- the fcc Cu(111) / Pd3Si-terminated Fe2P-type Pd2Si(0001) junction, listed from the bottom up, matched at 7:1 surface cells, strained by up to 1.7%, each crystal's close-packed rows turned from the last one's by 10°: r2SCAN + Landauer transport (remark: this method missed its lab check on sharp joins of pure metals; an idealized interface) resistance-area product 2.01 fΩ m², ⟨R⟩ for electrons impinging from the bottom Cu lead 74.4 %, R̄ for electrons incident from the upper Pd2Si 41.1 %, Landauer–Büttiker conductance per unit area 0.2873 ×10¹⁵ S/m²
- VN (P-6m2), Cu migration by the interstitial mechanism: DFT-r2SCAN Bader charge on Cu in the most stable configuration 0.05 e, m_Cu, lowest-energy state 0.0 μ_B, relaxation volume in the lowest-energy state 15.4 Å3, nearest copper-nitrogen separation in the lowest-energy state 1.77 Å, nearest copper-vanadium separation in the lowest-energy state 2.21 Å
- bare, unpassivated (100) TiN, surface Ti atom (bonded to 5 N, and to Cl of the adsorbate; 0.1 Å below the adsorbate-free surface's top heavy atom; one of 2 alike) beside reacted SiH2Cl2 (split into ClH2Si (on Ti) and Cl (on Ti)), areal coverage of 0.86 per square nanometer: r2SCAN ΔSCF on r2SCAN+rVV10 geometries (remark: its lab check passed, but had no case like this; its calibration, in a metal, may not carry over; other products may be lower) binding energy of the Ti 2p3/2 photoemission line (zero at the Fermi level, calibrated using one measured line) 454.97 eV
- clean (111) surface of copper, reaction Si(nPr)Cl3 → Si(nPr)Cl2* + Cl* (Si(nPr)Cl3 = trichloro(propyl)silane), 0.88 nm² periodic slab model: optB88-vdW//r2SCAN+rVV10 (remark: r2SCAN+rVV10 missed its lab check on barriers) activation barrier from the adsorbed state 0.97 eV, ΔE‡ relative to the separated reactants 0.23 eV
- amorphous 10:1:1 indium-gallium-zinc oxide, O atom (neighbours Ga at 1.93 Å (which has 5 O), In at 2.16 Å (4 O), In at 2.17 Å (3 O), In at 2.36 Å (6 O); 2.34 Å from the defect) at an O vacancy holding one H (charge -1; as H on metal; the missing O was bonded to 3 In; nearest metals In at 2.1 Å, In at 2.2 Å, In at 2.3 Å, In at 2.6 Å and In at 3.6 Å): DFT-r2SCAN (remark: such values missed their lab check; a learned potential made the glass; it may ionize in a larger cell; metals trap two of the electrons, and in HSE06 such forms are almost never as stable as charge +1) electric quadrupole coupling constant C_Q of the O-17 nucleus -0.68 MHz, quadrupolar asymmetry parameter ηQ 0.46
- excess hydrogen atom in a-TiN, in one cell, at the highest saddle of the easiest endless path, with nearby atoms N 1.31, N 1.37, Ti 2.07, Ti 2.13, Ti 2.36, Ti 2.54, Ti 2.58 Å away: DFT-r2SCAN (remark: a learned potential made the glass) imaginary vibrational frequency of H in the fixed host (lowest of three modes) 1453 cm⁻¹, H vibrational frequency (host atoms fixed, middle of three modes) 1224 cm-1, ω_max of the three H vibrational modes in the frozen-host approximation 1274 cm-1
- amorphous gallium zinc oxide with an atomic Ga:Zn ratio of 5:1, O atom (bonded to 3 Ga and 1 Zn at 1.88 to 2.16 Å), sample 1, generated by quenching, no defect introduced: LAK on r2SCAN geometries (remark: such values missed their lab check; a learned potential made the glass) electric quadrupole coupling constant C_Q of the O-17 nucleus 2.60 MHz
- Zn_Ta in a-TaC, sample mean, one value per site: RPBE on r2SCAN geometries (remark: not checked against measurements; a learned potential made the glass) substitution energy relative to bulk Zn and bulk Ta 2.61 eV
- gaseous InH(NMe2), name: (dimethylamido)hydridoindium: ωB97M-V without VV10//ωB97X-D3(BJ) dipole moment μ 0.45 D
- LuNiSn4 (Cmmm), r2SCAN structure, axes a < c < b: PBEsol + Boltzmann transport with a constant mean free path (remark: not checked against measurements) [ρ(B) − ρ(0)]/ρ(0) (orbital, B ⊥ J, mean of three axes, Bλ = 100 T nm) 6.2 %, [ρ(B) − ρ(0)]/ρ(0) (orbital, B ⊥ J, mean of three axes, Bλ = 1000 T nm) 120 %, orbital LMR at B × MFP = 100 T nm (mean of three axes) 2.7 %, orbital LMR at B × MFP = 1000 T nm (mean of three axes) 27 %
- Cu2O(100) with 5.6 bridging OH per nm² (a model of copper's native oxide), full inhibitor layer of butanethiol (bound by BuSH + OH* → C4H9S* + H2O), 1.43 nm² cell, 5.6 molecules per nm²: r2SCAN+rVV10 slab E_HOMO (vacuum level = 0) -3.59 eV, lowest unoccupied state of the slab, referenced to vacuum -2.36 eV
- single Ca atom on free-standing graphene with an O-doped divacancy (4 rim C atoms replaced by O): rev-vdW-DF2 on r2SCAN+rVV10 geometries (remark: the same calculation in r2SCAN+rVV10 missed its lab check) E_bind at the most favourable binding site, free-atom reference, positive when bound 2.60 eV, ETS − E_free atom for penetration through the sheet -0.94 eV, relative energy of the deepest site (zero: adatom on pristine sheet) -1.68 eV, energy difference between the penetration transition state and an adatom on the pristine sheet, positive if the transition state is higher -0.03 eV